DFT results

PBEsol predicts that orthorhombic CdZn$_{3}$Se$_{3}$Te (Ima2, No. 46) has a cell volume per atom of 25.2 A^3/atom.
evGW0@r2SCAN gives hexagonal beryllium selenide (P6$_{3}$/mmc, No. 194) (under 8 GPa pressure) a theoretical bandgap energy of 1.02 eV. In experiments on BeSe (F-43m) at ambient pressure, the band gap is 4.2 eV.
PET-OMat-S (machine-learned potential) predicts that hexagonal Ba$_{5}$Ga$_{6}$ (P$\bar{6}$m2, No. 187) (in the Ba$_{5}$Al$_{6}$ lattice) has a Voigt–Reuss–Hill shear modulus of 11.50 GPa, a modulus of elasticity (Hill average) of 29.01 GPa, a C11 of 36.90 GPa, a C12 of 10.28 GPa, a C13 of 13.07 GPa and a C33 of 35.46 GPa.
PBEsol gives lonsdaleite-type tin an elastic Debye temperature θ$_{D}$ of 203.5 K. Experiment gives Sn (white, I41/amd) a Debye temperature of 189 K.
MACE-MPA-0 (machine-learned potential) gives Fe3Co3Cu4 (P3m1) a Voigt–Reuss–Hill shear modulus of 45.60 GPa, a modulus of elasticity (Hill average) of 122.5 GPa, a C11 of 202.5 GPa, a C12 of 124.6 GPa, a C13 of 68.74 GPa and a C33 of 239.6 GPa.
HSE06 predicts that rhombohedral HgGa$_{4}$As$_{4}$S (R3m, No. 160) (under biaxial strain of +2.4% in the (10$\bar{1}$0) plane, other dimensions fixed) has a theoretical direct gap E$_{g}$,dir of 0.705 eV, a strain energy of 13.53 meV/atom and a half-trace of the in-plane stress tensor (compression negative) of 3.784 GPa.
r2SCAN predicts that rhombohedral cadmium hafnate (R$\bar{3}$, No. 148) (in the CaHfO$_{3}$ lattice) has a bulk modulus B of 143 GPa.
mTASK gives hexagonal potassium ytterbium diselenide (P6$_{3}$/mmc, No. 194) a m$_{e}$* of 0.58 m_0.
HSE06 gives LiUFe4Sb4 (Cmmm) (remark: doubtful: it includes the strain energy of another functional's geometry) a formation enthalpy of -0.13 eV/atom.
PBEsol predicts that tetragonal SnGe$_{2}$SiSe$_{8}$ (P$\bar{4}$, No. 81) (remark: without LO-TO splitting) has a top zone-centre optical mode of 430 1/cm.
r2SCAN predicts that ScCr2AlO6 (R3) has a formation enthalpy of -2.97 eV/atom.
PBEsol predicts that rhombohedral Y$_{2}$CoTiO$_{6}$ (R$\bar{3}$, No. 148) has a lowest zone-centre optic mode frequency (negative when imaginary) of -119.9 1/cm.